DFT results

With r2SCAN, we obtain for perovskite NaMgF3 (100) in Pnma (slab thickness = 11.0 Å) an ionization potential (IP) of 8.52 eV.
Calculations on alpha-AgAlO2 (11-20) (slab thickness = 4.3 Å) with PBEsol yield an ionization potential (IP) of 5.22 eV.